Computed values

ScSi on Si(001), with segregated B was studied in DFT (r2SCAN), where its interfacial energy σ equals 1.07 J/m^2.
Within r2SCAN+rVV10 with HSE06 band edges, the monolayer PbI₂/TiN (100) interface (remark: this method failed a lab check: a barrier's change between two contacts, against spectra) is found to have a Schottky barrier height for holes of 3.185 eV.